Calculated properties

## HZO (Pc), C<sub>O</sub>-Ta<sub>Hf</sub> pair, polar orthorhombic phase, Hf and Zr in alternate (001) planes, charge 0, spin 1/2, on the O site with 2 Hf and 1 Zr at a mean 2.11 Å, about C1 symmetry, nucleus: Zr with 6 O at 2.04 to 2.30 Å and 1 C at 2.26 Å, 2.26 Å from the atom with the most spin
PBEsol on HSE06 geometries results
remark: hardly checked against measurements for such a metal; this charge is never the stable one; the isotropic part is numerically unsure by about 3 MHz; the isotropic part lacks core polarization
isotropic ⁹¹Zr hyperfine coupling a: 1.59 MHz

## monoclinic zirconia, Al<sub>Zr</sub>-F<sub>i</sub> pair, charge -1, spin 1/2, about C1 symmetry, nucleus: Zr with 8 O at 2.05 to 2.36 Å, 2.23 Å from the atom with the most spin
hybrid DFT (HSE06) results
remark: this charge is never the stable one; the isotropic part is numerically unsure by about 3 MHz; the isotropic part lacks core polarization
isotropic ⁹¹Zr hyperfine coupling a: 13.5 MHz